Within PBEsol, LiScSn2O6 in R3 is found to have an average electron effective mass of 0.42 m_e.
Sr3Au2Fe2O5Se2 in I4/mmm was studied in PBEsol+U, where its electronic DOS in a window of about ±0.4 eV centered on the Fermi energy equals 0.147 states/eV per atom, its spin polarization near the Fermi level equals -68.32 % and its largest atomic spin magnetic moment equals 4.257 Bohr magnetons.
Within rev-vdW-DF2, HfTe2I2 in P-1 (remark: doubtful) is found to have an average electron effective mass of 0.75 m_e.
Sr2SnO4 in P4_2/ncm (under uniaxial strain of +0.5% in the [001] direction) was studied in HSE06, where its length of lattice vector a equals 5.773 Å, its cell length c equals 12.53 Å, its mass density equals 5.693 g cm⁻³, its avg. NN distance rNN equals 2.159 Å, its shortest Sn nearest-neighbour distance equals 2.041 Å and its maximum distance from Sn to its first-shell neighbors equals 2.067 Å.
Ca2ScBiO6 in Fm-3m was studied in SevenNet-0 (machine-learned potential), where its V/N equals 14.1 Å3/atom.
Within LAK, β-WB in Cmcm is found to have a calculated bandgap of 0.00 eV. Experimentally, it has a band gap of 0 eV (β, orthorhombic Bf CrB-type, metallic, no gap).
Ti3MnFe2 in P4/mmm was studied in LDA (VWN) (remark: doubtful), where its magnetic moment equals 0.00 μ_B/atom.
Zr3RuZn2 in I4/mmm (I4/mmm order with 67% unlike pairs) was studied in optB88-vdW, where its electronic DOS in a window of about ±0.4 eV centered on the Fermi energy equals 0.670 states/eV per atom.
Within r²SCAN, Cs2CeBr6 in P-3m1 is found to have an incompressibility of 13 GPa.
Within PBEsol, La2NiVO6 in R-3 (at 3 gigapascals) is found to have a V/N of 11.3 Å3/atom.
Within HSE06, AlYCu2 in Fm-3m is found to have a V/N of 16.9 Å3/atom.
ordered In0.2Ga0.8P0.4As0.6 in Imm2 was studied in GFN1-xTB (tight binding), where its V/N equals 23.6 Å3/atom.